Computed values

Crystal & System & Functional & Remark & Isotropic ¹¹⁹Sn hyperfine coupling constant A$_{iso}$ [MHz] & Anisotropic ¹¹⁹Sn hyperfine coupling constant b (A∥ = a + 2b) [MHz] \\
\hline
tetragonal rutile O$_{2}$Sn & aluminum replacing tin complexed with antimony replacing tin, charge +1, spin 1/2, about C1 symmetry, nucleus: Sn with 6 O at 2.03 to 2.22 Å, 2.22 Å from the atom with the most spin, the lower in isotropic coupling's size of 2 such & PBEsol on HSE06 geometries & the isotropic part lacks core polarization & 138 & 4.28 \\